SrCa$_{3}$SiGeO$_{8}$ (space group C2) by DFT-PBEsol -> electron effective mass 0.43 electron masses
ZnSnSb$_{2}$ (space group I$\bar{4}$2d), +2.4% isotropic strain within the (001) plane by DFT-PBEsol -> lowest optical phonon at the zone centre (negative if imaginary) 44.49 cm⁻¹
CsAlC$_{2}$S$_{2}$O$_{4}$ (space group P$\bar{1}$) by hybrid DFT (HSE06) (remark: doubtful: the cell and its end members may not have kept one structure) -> energy of mixing from CsAlC2O6 and CsAlC2S6 in the R-3 structure 55.99 meV/atom
ErPtBi (space group F-43m) by DFT-PBEsol -> volume 24.6 Å³ per atom
Hf$_{2}$TaAl (space group P4/mmm) by MACE-MPA-0 (machine-learned potential) -> elastic constant C44 101.8 GPa, Poisson's ratio (Hill average) 0.327, longitudinal speed of sound in a polycrystal 4.349 km/s, transverse speed of sound in a polycrystal 2.206 km/s, elastic Debye temperature 275.3 K
Tl$_{2}$MgF$_{4}$ (space group I4/mmm) by hybrid DFT (HSE06) -> volume 17.0 Å³ per atom
Ti2CSi (space group P63/mmc), +1.5% biaxial strain in the (0001) plane by SCAN (remark: doubtful) -> density of states within about 0.2 eV of the Fermi level 0.378 states/eV per atom
Ba$_{4}$Si$_{2}$SeS$_{7}$ (space group P1) by DFT (r2SCAN) -> volume 27.8 Å³ per atom
TaNb$_{2}$RuN$_{4}$ (space group P3m1) by N12 -> density of states within about 0.2 eV of the Fermi level 0.500 states/eV per atom
BaLa$_{2}$SnO$_{6}$ (space group R3) by DFT-PBEsol -> lowest optical phonon at the zone centre (negative if imaginary) 82.41 cm⁻¹, mean electronic relative permittivity 4.409, long-wavelength refractive index (mean over directions) 2.100, birefringence (extraordinary less ordinary index) -0.074
Co$_{2}$NiAl$_{3}$ (space group P4/mmm) by hybrid DFT (HSE06) -> density of states within about 0.4 eV of the Fermi level 0.251 states/eV per atom
Ti$_{3}$MoRu$_{4}$ (space group Pmmm) by DFT (r2SCAN) -> density 9.221 g/cm³, mean distance to the nearest neighbour 2.646 Å, lattice constant a 3.051 Å, lattice constant b 4.356 Å, lattice constant c 8.726 Å, mean distance from the Mo site to its 8 nearest neighbours 2.677 Å
ordered YSi$_{0.25}$Ge$_{0.75}$ (space group Cm) by rev-vdW-DF2 (remark: doubtful: it includes the strain energy of another functional's geometry) -> energy of mixing from YSi and YGe in the Cmcm structure 5.609 meV/atom
Ca$_{2}$LaLu (space group P4mm) by DFT-PBEsol (remark: doubtful) -> phonon-limited resistivity at 300 K 106.4 μΩ cm
Al4N3As (space group Pmm2) by HSEsol -> lowest optical phonon at the zone centre (negative if imaginary) 129.6 cm⁻¹
FeB$_{4}$ (space group Immm) by DFT-PBEsol -> lowest optical phonon at the zone centre (negative if imaginary) 405.4 cm⁻¹
GaPbIO6 (space group P312), +1% biaxial strain in the (0001) plane, other dimensions held by DFT (r2SCAN) -> theoretical smallest direct gap 2.613 eV
CaLaPd$_{2}$As$_{2}$ (space group P$\bar{3}$m1), +1.2% [11$\bar{2}$0] uniaxial strain by hybrid DFT (HSE06) -> theoretical band gap 0.00 eV
SrAg2Te2 (space group P-3m1) by WC -> volume 28.0 Å³ per atom
Sc$_{2}$Ag$_{4}$Cu$_{2}$B (space group I4/mmm) by DFT (LDA) -> theoretical band gap 0.00 eV
Sc$_{4}$RhPd$_{3}$ (space group P4/mmm) by DFT-PBEsol -> bulk modulus 130 GPa
Mo2Sn3Ge (space group Fmm2) by DFT-PBEsol -> density of states within about 0.2 eV of the Fermi level 0.445 states/eV per atom, shear modulus (Hill average) 85.21 GPa, Young's modulus (Hill average) 211.5 GPa, Poisson's ratio (Hill average) 0.241, longitudinal speed of sound in a polycrystal 5.305 km/s, transverse speed of sound in a polycrystal 3.098 km/s
La$_{2}$CuAl$_{3}$ (space group Cm) by DFT (r2SCAN) -> mean distance from the La site to its 16 nearest neighbours 3.449 Å
AuTlBr4 (space group C2/m), -0.75% biaxial strain in the (010) plane by r2SCAN+rVV10 -> lowest optical phonon at the zone centre (negative if imaginary) 38.97 cm⁻¹